| Compound | Case | Functional | Remark | Result |
|---|---|---|---|---|
| a-InGaZnO (In:Ga:Zn = 10:1:1) | Zn atom (bonded to 4 O; to 5 O without the defect; 2.56 Å from the defect) at an O vacancy holding two H (charge +2; as one H on metal and a hydroxyl; the missing O was bonded to 3 In and 1 Zn; nearest metals In at 1.9 Å, In at 2.3 Å, Zn at 2.6 Å, In at 2.8 Å and In at 3.4 Å) | r2SCAN meta-GGA | not checked against measurements; a learned potential made the glass; without the cell's charged background, about 0.2 eV higher per unit of positive charge; with the core hole its sign may differ | initial-state Zn 1s binding-energy shift (relative to its element's mean in the defect-free film) 0.59 eV; initial-state Zn 1s binding-energy shift (relative to the same atom without the defect) 0.62 eV |
| a-InZnO (In:Zn = 1:1) | Zn atom (with a share of the trapped electrons; neighbours O at 1.90, 1.94 and 1.97 Å; nearest metal Zn at 3.04 Å; 2.55 Å from the defect) at an O vacancy (charge 0; the missing O was bonded to 3 In and 1 Zn; nearest metals In at 2.0 Å, In at 2.4 Å, Zn at 2.6 Å, In at 2.8 Å and Zn at 3.4 Å) | r2SCAN meta-GGA | not checked against measurements; a learned potential made the glass; with the core hole its sign may differ | initial-state Zn 1s binding-energy shift (relative to its element's mean in the defect-free film) 0.85 eV; initial-state Zn 1s binding-energy shift (relative to the same atom without the defect) 0.62 eV |
| amorphous InGaZnO4 of low density (5.53 g/cm³) | Zn atom (neighbours O at 1.88, 1.91 and 2.00 Å; nearest metal Zn at 3.10 Å; 2.26 Å from the defect) at an O vacancy (charge +2; the missing O was bonded to 1 Ga and 2 Zn; nearest metals Zn at 2.3 Å, Ga at 2.3 Å, Ga at 3.0 Å, Zn at 3.2 Å and Ga at 3.8 Å) | r2SCAN meta-GGA | not checked against measurements; a learned potential made the glass; includes a lasting rearrangement of the glass; without the cell's charged background, about 0.2 eV higher per unit of positive charge; with the core hole its sign may differ | initial-state Zn 1s binding-energy shift (relative to its element's mean in the defect-free film) 1.22 eV; initial-state Zn 1s binding-energy shift (relative to the same atom without the defect) 0.95 eV |
| amorphous In-Ga-Zn oxide (In:Ga:Zn = 5:1:6) | Zn atom (bonded to 4 O; 3.35 Å from the defect) at interstitial H (charge -1; as H on metal; nearest metals Zn at 1.7 Å, In at 2.0 Å, In at 2.6 Å, Zn at 3.0 Å and Ga at 3.1 Å) | r2SCAN meta-GGA | not checked against measurements; a learned potential made the glass; usually not the lowest form at this charge; without the cell's charged background, about 0.2 eV higher per unit of positive charge; with the core hole its sign may differ | initial-state Zn 1s binding-energy shift (relative to its element's mean in the defect-free film) 0.17 eV; initial-state Zn 1s binding-energy shift (relative to the same atom without the defect) -0.14 eV |
| a-InGaZnO (In:Ga:Zn = 4:1:1) | Zn atom (bonded to 4 O; 3.04 Å from the defect) at an O vacancy (charge +2; the missing O was bonded to 3 In and 1 Ga; nearest metals In at 2.2 Å, Ga at 2.2 Å, In at 2.4 Å, In at 2.7 Å and Zn at 3.0 Å) | r2SCAN meta-GGA | not checked against measurements; a learned potential made the glass; includes a lasting rearrangement of the glass; without the cell's charged background, about 0.2 eV higher per unit of positive charge; with the core hole its sign may differ | initial-state Zn 1s binding-energy shift (relative to its element's mean in the defect-free film) 0.35 eV; initial-state Zn 1s binding-energy shift (relative to the same atom without the defect) 0.18 eV |
| a-InGaZnO (In:Ga:Zn = 2:1:2) | Zn atom (bonded to 4 O; 3.32 Å from the defect) at an O vacancy holding one H (charge +1; as H on metal; the missing O was bonded to 2 In and 2 Zn; nearest metals Zn at 1.8 Å, Zn at 1.9 Å, In at 2.2 Å, In at 2.6 Å and Ga at 3.4 Å) | r2SCAN meta-GGA | not checked against measurements; a learned potential made the glass; without the cell's charged background, about 0.2 eV higher per unit of positive charge; with the core hole its sign may differ | initial-state Zn 1s binding-energy shift (relative to its element's mean in the defect-free film) 0.12 eV; initial-state Zn 1s binding-energy shift (relative to the same atom without the defect) -0.02 eV |
| a-InGaZnO (In:Ga:Zn = 2:2:1) | Zn atom (neighbours O at 1.99, 2.01, 2.07, 2.13 and 2.14 Å; nearest metal Ga at 2.88 Å), undefected host, quenched structure no. 5 | r2SCAN meta-GGA | not checked against measurements; a learned potential made the glass | initial-state Zn 1s binding-energy shift (relative to its element's mean in the defect-free film) 0.27 eV |
| a-InGaZnO (In:Ga:Zn = 1:3:6) | Zn atom (neighbours O at 1.86, 1.87 and 1.92 Å; nearest metal Zn at 2.96 Å; 2.77 Å from the defect) at interstitial H (charge +1; as a hydroxyl; nearest metals Zn at 2.4 Å, Ga at 2.5 Å, Zn at 2.6 Å, Zn at 2.8 Å and Zn at 2.9 Å) | r2SCAN meta-GGA | not checked against measurements; a learned potential made the glass; without the cell's charged background, about 0.2 eV higher per unit of positive charge; with the core hole its sign may differ | initial-state Zn 1s binding-energy shift (relative to its element's mean in the defect-free film) 0.61 eV; initial-state Zn 1s binding-energy shift (relative to the same atom without the defect) 0.36 eV |